{"compound": "V3O7", "space_group": "P2_1", "method": "r2SCAN+U", "volume [Å³ per atom]": 10.3}
{"compound": "Y2(CN2)3", "space_group": "R-3c", "system": "at 300 K", "method": "r2SCAN", "lattice thermal conductivity (a) [W/(m K)]": 4.3, "lattice thermal conductivity (b) [W/(m K)]": 4.3, "lattice thermal conductivity (c) [W/(m K)]": 6.3}